Compound	Space group	Case	Theory	Remark	Result
Sr2Bi2O7	Imma	-0.5% biaxial strain in the (010) plane	MACE-MPA-0 (machine-learned potential)	-	total energy per atom referenced to zero strain 0.411 meV per atom; average of the two in-plane principal stresses (tension taken as positive) -0.840 GPa
Ca₂SnTe₃	Immm	uniaxially strained by +1% along [010]	LDA	-	total energy per atom referenced to zero strain 1.083 meV per atom; longitudinal stress in uniaxial tension (+) or compression (−) 1.107 GPa
Cu2ZnGeTe4	I-4	+2% uniaxial strain along [100]	SevenNet-l3i5 (machine-learned potential)	-	total energy per atom referenced to zero strain 1.072 meV per atom; longitudinal stress in uniaxial tension (+) or compression (−) 0.626 GPa
Ge₂STe	Cm	ε_biax = +0.5% in the (001) plane	PET-MAD-S 1.6 (machine-learned potential)	doubtful: it relaxed to a cell whose proportions differ from the given one's by over 8%	total energy per atom referenced to zero strain 0.202 meV per atom; average of the two in-plane principal stresses (tension taken as positive) 0.233 GPa
FrCs₃Br₄	Cmmm	ε_biax = -2.25% in the (010) plane	r²SCAN+D3(BJ)-ATM	-	total energy per atom referenced to zero strain 5.910 meV per atom; average of the two in-plane principal stresses (tension taken as positive) -0.927 GPa
InGaAs₂	Cm	ε_biax = +0.75% in the (001) plane	PBEsol	-	total energy per atom referenced to zero strain 0.929 meV per atom; average of the two in-plane principal stresses (tension taken as positive) 0.775 GPa
beta-BaHfP₂O₈	-	+1.5% biaxial strain in (0001), no Poisson relaxation	PBEsol	-	total energy per atom referenced to zero strain 5.027 meV per atom; average of the two in-plane principal stresses (tension taken as positive) 3.507 GPa
Bi₂GeO₅	Cmc2₁	ε_biax = +1% in the (001) plane	r2SCAN	-	total energy per atom referenced to zero strain 1.620 meV per atom; average of the two in-plane principal stresses (tension taken as positive) 1.746 GPa
3R-CuAlO₂	-	+3% biaxial strain in (101̄0), no Poisson relaxation	r²SCAN-L	-	total energy per atom referenced to zero strain 25.86 meV per atom; average of the two in-plane principal stresses (tension taken as positive) 13.35 GPa
MgZnO₂	P6̄m2	uniaxially strained by +2.4% along [11̄00]	PBEsol	-	total energy per atom referenced to zero strain 1.867 meV per atom; longitudinal stress in uniaxial tension (+) or compression (−) 2.393 GPa
ScAgSSe	Cm	-3% biaxial strain in (010), no Poisson relaxation	MACE-MPA-0 (machine-learned potential)	-	total energy per atom referenced to zero strain 16.77 meV per atom; average of the two in-plane principal stresses (tension taken as positive) -4.701 GPa
ScInS₂	R3̄m	ε_biax = -1.5% in the (0001) plane	r2SCAN	-	total energy per atom referenced to zero strain 3.881 meV per atom; average of the two in-plane principal stresses (tension taken as positive) -1.758 GPa
rock-salt MgSe	Fm3̄m	+3.6% [110]/[001] shear strain	r2SCAN	-	total energy per atom referenced to zero strain 4.011 meV per atom; shear stress σ_s 1.763 GPa
β-Sn	-	ε_biax = +2% in the (110) plane	GFN1-xTB (tight binding)	-	total energy per atom referenced to zero strain 10.71 meV per atom; average of the two in-plane principal stresses (tension taken as positive) 3.651 GPa
CsScGeBr₆	P312	+1.5% [112̄0]/[0001] shear strain	PET-OMAD-S (machine-learned potential)	-	total energy per atom referenced to zero strain 0.142 meV per atom; shear stress σ_s 0.078 GPa
rock-salt ScN	Fm-3m	+1.5% uniaxial strain along [111]	r2SCAN	-	total energy per atom referenced to zero strain 3.364 meV per atom; longitudinal stress in uniaxial tension (+) or compression (−) 6.335 GPa
Sr2CrNbO6	C2/m	+3% uniaxial strain along [010]	PET-OMat-S+D3(BJ) (machine-learned potential)	not the ground state	total energy per atom referenced to zero strain 7.907 meV per atom; longitudinal stress in uniaxial tension (+) or compression (−) 6.733 GPa
In₂Al₅As₄Bi₃	R3m	uniaxially strained by -1.6% along [11̄00]	MACE-MPA-0 (machine-learned potential)	-	total energy per atom referenced to zero strain 1.022 meV per atom; longitudinal stress in uniaxial tension (+) or compression (−) -0.720 GPa
PNO	Cc	+1% biaxial strain in the (001) plane	PBEsol	-	total energy per atom referenced to zero strain 0.466 meV per atom; average of the two in-plane principal stresses (tension taken as positive) 0.730 GPa
YSc₂InN₄	P4/mmm	ε_biax = +2% in the (001) plane	MACE-MPA-0 (machine-learned potential)	-	total energy per atom referenced to zero strain 11.22 meV per atom; average of the two in-plane principal stresses (tension taken as positive) 6.704 GPa
GaAl₃SbAs₃	R3m	uniaxially strained by -3.6% along [11̄00]	r2SCAN	-	total energy per atom referenced to zero strain 11.11 meV per atom; longitudinal stress in uniaxial tension (+) or compression (−) -4.008 GPa
Cs₂SnCl₂I₂	I4/mmm	ε_biax = -0.8% in the (100) plane	PET-OMAD-S+D3(BJ) (machine-learned potential)	-	total energy per atom referenced to zero strain 0.689 meV per atom; average of the two in-plane principal stresses (tension taken as positive) -0.366 GPa
Lu₂InSn₃O₆	C2/m	ε_biax = -2% in the (010) plane	PBEsol	doubtful	total energy per atom referenced to zero strain 9.339 meV per atom
InGa₂AlAs₄	Pmm2	ε_biax = +2.4% in the (100) plane	PBEsol	-	total energy per atom referenced to zero strain 11.59 meV per atom; average of the two in-plane principal stresses (tension taken as positive) 3.133 GPa
wurtz-stannite MgCu₂SiS₄	-	-3.6% biaxial strain in (010), no Poisson relaxation	SevenNet-l3i5 (machine-learned potential)	-	total energy per atom referenced to zero strain 28.36 meV per atom; average of the two in-plane principal stresses (tension taken as positive) -7.182 GPa
GaSb	-	+3% biaxial strain in (110), no Poisson relaxation	LDA	-	total energy per atom referenced to zero strain 19.46 meV per atom; average of the two in-plane principal stresses (tension taken as positive) 3.524 GPa
CuAu-ordered CuInS₂	-	ε_biax = +1% in the (001) plane	BEEF-vdW	-	total energy per atom referenced to zero strain 0.887 meV per atom; average of the two in-plane principal stresses (tension taken as positive) 0.675 GPa
Ag₂HgGeSe₂Te₂	Fmm2	uniaxially strained by +1.5% along [100]	LDA	-	total energy per atom referenced to zero strain 0.697 meV per atom; longitudinal stress in uniaxial tension (+) or compression (−) 0.529 GPa
BeTe	P4₂/mnm	ε = +2% along [110], all other strain components zero	SevenNet-l3i5 (machine-learned potential)	-	total energy per atom referenced to zero strain 1.699 meV per atom; longitudinal stress in uniaxial tension (+) or compression (−) 1.133 GPa
TiSiC₂	P4̄m2	ε = +2% along [001], all other strain components zero	PBEsol	-	total energy per atom referenced to zero strain 4.261 meV per atom; longitudinal stress in uniaxial tension (+) or compression (−) 6.095 GPa
rhombohedral BaTiO₃	-	uniaxially strained by +1.5% along [112̄0]	rigid-ion Morse (force field)	doubtful	total energy per atom referenced to zero strain 1.993 meV per atom; longitudinal stress in uniaxial tension (+) or compression (−) 3.308 GPa
Ga₂InAsSb₂	Imm2	uniaxially strained by +4.5% along [001]	N12	-	total energy per atom referenced to zero strain 10.14 meV per atom; longitudinal stress in uniaxial tension (+) or compression (−) 2.696 GPa